Simulation summary

Calculations on an Al atom (bonded to 4 O at 1.77 to 1.78 Å; 4.5 Å into the amorphous Al2O3 from the interface) in a stack of Al2O3 on As-terminated In0.5Ga0.5As(001) with DFT-HSE06 (remark: one small model of the interface; the alloy is an ordered stand-in) yield an IAO partial charge on Al in the ground state of 1.34 e.